Simulation summary

## Cr2TiTe4 in C2/m, monoclinic
vdW-DF2 results
density of states within about 0.4 eV of the Fermi energy: 0.532 states/eV per atom
spin polarisation in the vicinity of the Fermi level: 41.72 %
largest local magnetic moment (spin contribution): 3.216 Bohr magnetons